DFT results

[SOGGA] Ba₂RhNi [R3m], neutral Ni vacancy, 28-atom simulation cell, with respect to the elemental phases (remark: doubtful: it includes the strain energy of another functional's geometry): formation energy = 0.99 eV
[HSE06+D3(BJ)] aluminium thiophosphate [C2/m], neutral S vacancy (1-fold site), 48-atom simulation cell, with respect to the elemental phases (remark: doubtful: it includes the strain energy of another functional's geometry): formation energy = 2.42 eV
[TM] Ba₂UMnO₆ [Fm3̄m], neutral Mn vacancy, 40-atom simulation cell, with respect to the elemental phases (remark: doubtful: it includes the strain energy of another functional's geometry): formation energy = 1.51 eV
[HSE06] TiRh6Al5 [Cmmm], neutral Rh vacancy (next to 7 Al and 1 Ti), 36-atom cell, from the pure elements (remark: doubtful: it includes the strain energy of another functional's geometry): formation energy = 2.21 eV
[HSE06] CaPt₂B₂C [I4/mmm], neutral Pt self-interstitial, 30-atom simulation cell, with respect to the elemental phases (remark: doubtful: it includes the strain energy of another functional's geometry): formation energy = 2.87 eV
[PBEsol] PbSnSTe [P1̄], neutral H interstitial, 32-atom simulation cell, with respect to the elemental phases (remark: doubtful): formation energy = 0.92 eV
[WC] ZrCoZnIn [F-43m], neutral In-on-Zn antisite, 32-atom cell, from the pure elements (remark: doubtful: it includes the strain energy of another functional's geometry): formation energy = 0.98 eV
[PBEsol] Sr₂RhPt₃Si₄ [P4̄m2], neutral Pt self-interstitial, 30-atom simulation cell, with respect to the elemental phases: formation energy = 1.84 eV
[r2SCAN+D3(BJ)-ATM] Mg₄Y₅Ag [P4/mmm], neutral Mg vacancy (8-fold site), 40-atom simulation cell, with respect to the elemental phases: formation energy = 1.79 eV
[r2SCAN] RbAgBr₃ [I4/m], neutral Ag vacancy (site 2 of 2), 30-atom simulation cell, with respect to the elemental phases: formation energy = 1.72 eV
[PBEsol] Ta₃NbO₁₀ [P1], neutral O vacancy (site 1 of 10), 28-atom simulation cell, with respect to the elemental phases: formation energy = 6.39 eV
[rVV10] Hf₃Sn₂S₂Se₈ [P3̄m1], neutral S vacancy, 45-atom simulation cell, with respect to the elemental phases: formation energy = 1.21 eV
[PBEsol] Ni₆AuAg₃In₂ [P3m1], neutral Ag vacancy (site 2 of 3), 36-atom simulation cell, with respect to the elemental phases: formation energy = 1.39 eV
[LDA] Ti₈Al₄C₃N [P2/m], neutral Al vacancy (site 2 of 2), 32-atom simulation cell, with respect to the elemental phases (remark: doubtful: it includes the strain energy of another functional's geometry): formation energy = 3.24 eV
[rMS-RPBEl] Pt₃TeSSe₄ [P3], neutral Pt-on-Se antisite defect (site 2 of 2), 27-atom simulation cell, with respect to the elemental phases (remark: doubtful: it includes the strain energy of another functional's geometry): formation energy = 0.83 eV
[SevenNet-0 (machine-learned potential)] GaAl₃As₄ [R3m], neutral Al vacancy (site 2 of 6), 48-atom simulation cell, with respect to the elemental phases: formation energy = 2.58 eV